Q: What does HSE06 give for Ag substituting for Zn in ZnO (zinc oxide) (charge 0, spin 1/2, about C3v symmetry, nucleus: O with 3 Zn at 1.93 to 1.95 Å and 1 Ag at 2.21 Å, 2.21 Å from the atom with the most spin, mean of 3 alike)?
A: The isotropic ¹⁷O hyperfine constant A_iso is -8.76 MHz, the ¹⁷O dipolar hyperfine coupling T (A∥ = a_iso + 2T) is -10.4 MHz, the oxygen-17 quadrupole coupling constant (QCC) is 1.05 MHz, the quadrupolar asymmetry parameter ηQ is 0.87, the Voronoi spin population of the atom is 0.059 electrons and the atomic s spin population ρs (PAW sphere) is 0.002 electrons.

Task: estimate the DD-PBE0 on HSE06 geometries result for an interstitial C atom in α-alumina (space group R-3c) (charge +1, spin 1/2, about C1 symmetry, nucleus: O with 4 Al at 1.86 to 2.00 Å, 2.4 Å from the atom with the most spin) (remark: this charge is never the stable one).
Answer: isotropic ¹⁷O hyperfine constant A_iso -33.1 MHz, ¹⁷O dipolar hyperfine coupling T (A∥ = a_iso + 2T) -7.90 MHz, oxygen-17 quadrupole coupling constant (QCC) 2.86 MHz and Voronoi spin population of the atom 0.049 electrons

Q: What does r2SCAN on HSE06 geometries give for the O vacancy in monoclinic hafnium oxide (charge +1, spin 1/2, on the O site with 3 Hf at a mean 2.08 Å, about C1 symmetry, nucleus: O with 4 Hf at 2.11 to 2.31 Å, 4.41 Å from the atom with the most spin) (remark: in a test radical the isotropic part was over 25% off the all-electron value)?
A: The isotropic ¹⁷O hyperfine constant A_iso is -16.0 MHz and the ¹⁷O dipolar hyperfine coupling T (A∥ = a_iso + 2T) is -4.64 MHz.

Task: estimate the PBEsol on HSE06 geometries result for the complex formed by N substituting for O and the O vacancy in rutile tin dioxide (charge +2, spin 1/2, about C2v symmetry, nucleus: O with 3 Sn at 2.02 to 2.09 Å, 4.05 Å from the atom with the most spin, mean of 2 alike).
Answer: isotropic ¹⁷O hyperfine constant A_iso -0.45 MHz, ¹⁷O dipolar hyperfine coupling T (A∥ = a_iso + 2T) 0.27 MHz, oxygen-17 quadrupole coupling constant (QCC) 6.95 MHz and Voronoi spin population of the atom 0.002 electrons